Simulation summary

With rev-vdW-DF2, we obtain for Ti(N(CH3)2)2(NH)Cl adsorbed on N/Ti-terminated TiN(100) a Ti–Cl bond length in the adsorbate of 2.46 Å.